Simulation summary

When an interstitially incorporated O2 molecule in underdense amorphous InGaZnO4 (density 5.53 g cm⁻³) (site next to a void, relaxing at q = 0 to triplet O2 with one O–Zn bond of 2.28 Å and no metal bond on the other O) is calculated with HISS (remark: a learned potential made the glass; not checked against measurements, and a related check on crystals missed; one site in one model), the transition level below conduction band (0/-2) is 0.88 eV, the transition level below conduction band (0/-1) is 1.31 eV and the transition level below conduction band (-1/-2) is 0.45 eV.